Computed values

MS-PBEl predicts that the (010) surface of Sc3Ga2N5 (space group Immm) (8.9 Å film) has an electron affinity of 2.71 eV.
r²SCAN+D3(BJ) predicts that a neutral Ag vacancy in Ag1 Pd3 Zn1 (space group C2/m, monoclinic) (30-atom cell) has a density of states within about 0.4 eV of the Fermi level of 0.427 states/eV per atom.
PET-OMat-S (machine-learned potential) gives Ga2Al6N4Sb3As (space group Cm) (remark: doubtful: the cell and its end members may not have kept one structure) an energy of mixing from GaAl3N2Sb2 and GaAl3N2As2 in the Cmm2 structure of 14.28 meV/atom.
TM predicts that the Mn1 Pt2 Sc1(1 0 0) surface (space group I4/mmm, tetragonal) (8.2 Å film) (remark: doubtful: it includes the strain energy of another functional's geometry) has a surface energy of 2.01 J/m².
r²SCAN gives the Fe1 Ti4(1 0 1) surface (space group I4/m, tetragonal) (11.0 Å film) a surface energy of 2.34 J/m².
HSE gives a neutral Al antisite on the In site (site 1 of 2) in Al1 Ga2 In1 P4 (space group Amm2, orthorhombic) (32-atom cell, from the pure elements) (remark: doubtful: it includes the strain energy of another functional's geometry) a formation energy of -0.90 eV.
mBEEF predicts that a neutral Mg antisite on the Pd site (12-fold site) in Ga1 Mg1 Pd5 (space group P4/mmm, tetragonal) (28-atom cell, from the pure elements) (remark: doubtful: it includes the strain energy of another functional's geometry) has a formation energy of -1.56 eV.
optB88-vdW gives Ge1 S2 Si1 Y4 (space group I$\bar{4}$m2, tetragonal) a density of states within about 0.2 eV of the Fermi level of 0.201 states/eV per atom.
DFT-LDA predicts that the Cu1 S4 Se4 Zr4(0 0 1) surface (space group F$\bar{4}$3m, cubic) (5.2 Å film) has a computed band gap of 0.00 eV.
r²SCAN predicts that a neutral S vacancy in Ag3 Fr1 S2 (space group P$\bar{3}$m1, trigonal) (36-atom cell) has a mean outward shift of the defect site's first shell of neighbours of 0.009 Å and a largest shift of a host atom of 0.252 Å.
r²SCAN gives the O1 Zr2(0 0 1) surface (space group P4$_2$/mnm, tetragonal) (8.1 Å film) a surface energy of 1.89 J/m².
r²SCAN gives a neutral Hf vacancy in Fe4 Hf1 Pt1 (space group F$\bar{4}$3m, cubic) (24-atom cell) a density of states within about 0.4 eV of the Fermi level of 0.642 states/eV per atom, a spin polarisation near the Fermi level of -56.63 % and a largest spin moment on one atom of 2.774 μB.
DFT-LDA gives the orthorhombic RuB$_2$(1 1 0) surface (7.3 Å film) a work function of 5.61 eV.
rev-vdW-DF2 predicts that a sheet of HfZr2S6 (space group P-31m) (3 layers) has a cleavage energy of 0.33 J/m².
HSE gives Rh3 Zn1 (space group R$\bar{3}$m, rhombohedral) a density of states within about 0.4 eV of the Fermi level of 0.608 states/eV per atom.
r²SCAN gives Co1 Rh1 (space group I4$_1$/amd, tetragonal) a lattice constant a of 3.657 Å, a lattice constant c of 7.629 Å, a density of 10.53 g/cm³, a mean distance to the nearest neighbour of 2.586 Å and a shortest distance between two atoms of 2.586 Å.
r²SCAN predicts that a neutral Co antisite on the Ni site (site 3 of 3) in Al6 Co2 Ni3 Ru1 (space group I4mm, tetragonal) (24-atom cell) has a density of states within about 0.4 eV of the Fermi level of 0.292 states/eV per atom, a spin polarisation near the Fermi level of 23.49 %, a net spin moment of the cell of 4.416 μB and a largest spin moment on one atom of 1.072 μB.
DFT-LDA predicts that a neutral Ga antisite on the Mg site in Cu1 Ga1 La1 Mg1 (space group F$\bar{4}$3m, cubic) (32-atom cell, from the pure elements) (remark: doubtful: it includes the strain energy of another functional's geometry) has a formation energy of 0.31 eV.
GGA-PBEsol predicts that the Ag2 La1 Mg1(10$\bar{1}$0) surface (space group P6$_3$/mmc, hexagonal) (8.3 Å film) has a work function of 3.24 eV.
r²SCAN gives Al3 Ga1 In1 Sb5 (space group Cm, monoclinic) a hole mass (harmonic mean over directions) of 0.163 m_e, a median energy of the optical transitions of 3.686 eV and an energy of mixing from InAl4Sb5 and InGa4Sb5 in the Imm2 structure of 1.374 meV/atom.
r²SCAN50 predicts that Al7 As6 Ga1 Sb2 (space group Pmm2, orthorhombic) (remark: doubtful: it includes the strain energy of another functional's geometry) has an energy of mixing from GaAl7As8 and GaAl7Sb8 in the Pmm2 structure of 44.07 meV/atom.
r²SCAN+D3(BJ) predicts that a nanosheet of Bi1 Sb1 Se1 Te2 has an ionization potential of 5.50 eV.
r²SCAN gives the Ge4 Pd2 Pt1(11$\bar{2}$0) surface (space group R$\bar{3}$m, rhombohedral) (9.8 Å film) a density of states within about 0.2 eV of the Fermi level of 0.351 states/eV per atom.
HSE06+D3 gives Cd1 Se3 Zn2 (space group P2$_1$/m, monoclinic) a computed band gap of 2.16 eV.
r²SCAN predicts that the Cu1 Ga1 N2 Ti4(11$\bar{2}$0) surface (space group P$\bar{6}$m2, hexagonal) (5.9 Å film) has a mean distance to the nearest neighbour of 2.112 Å, a distance between the film's outermost nuclei of 4.464 Å and a shortest distance between two atoms of 1.909 Å.
GGA-PBEsol gives an Ag substitutional on Pt in Ir1 Mg1 Pt1 Zn1 (space group F$\bar{4}$3m, cubic) (1 in 8) a density of states within about 0.4 eV of the Fermi level of 0.281 states/eV per atom.
HSE predicts that the (11-20) surface of Au2In2SnBi (space group R3m) (6.9 Å film) has a computed band gap of 0.00 eV.
GGA-PBEsol gives the Ni1 Pt2 Ru3(11$\bar{2}$0) surface (space group P3m1, trigonal) (6.8 Å film) a mean distance to the nearest neighbour of 2.508 Å, a distance between the film's outermost nuclei of 5.427 Å and a shortest distance between two atoms of 2.371 Å.
PBEsol+DMFT gives the (11-20) surface of Ir3Co4 (space group R-3m) (3.9 Å film) a largest lasting moment of a d shell in the paramagnet of 1.296 μB, a largest instantaneous moment of a d shell of 1.802 μB and a mass enhancement of the quasiparticles of 2.626.
mBEEF gives Rb2Mn3S4 (space group C2/m) (remark: not the ground state) a largest spin moment on one atom of 4.434 μB.
r²SCAN predicts that the C2 Cr2 Mo1 Nb1(1 1 0) surface (space group P4mm, tetragonal) (4.3 Å film) has a surface energy of 2.03 J/m².
PET-OMat-S (machine-learned potential) predicts that the (110) surface of Hf5TaFe4 (space group P4/mmm) (4.4 Å film) has a surface energy of 1.86 J/m².